Formula, Space group, System, Method, net Bader charge of the Rh atom in the transition state [e], μ(Rh) at the transition state [μ_B], Transition-state relaxation volume [Å³], Closest Rh-N contact in the saddle-point configuration [Å], Closest Rh-V contact in the saddle-point configuration [Å]
VN, P-6m2, "Rh migration by the vacancy mechanism, on V's site, paired with a vacancy of V", DFT (r2SCAN), 0.77, 0.53, 4.6, 1.86, 2.34